Calculated properties

Q: What does PBEsol ΔSCF on r2SCAN+rVV10 geometries give for an N atom (bonded to 2 C, and to Hf of the surface) of intact adsorbed pyridine on amorphous HfO2 bearing 6.7 OH groups per square nanometer (surface concentration Γ = 0.84 nm⁻²) (remark: its lab check passed, but had no case like this; one small patch, and a learned potential made the glass)?
A: The core-level N 1s binding energy (from the vacuum level of the adsorbate-free surface, calibrated to one measured line) is 404.27 eV.